DFT results

B1 zinc(II) oxide / PBE / ΔE relative to P42/mnm: 126.3 meV atom⁻¹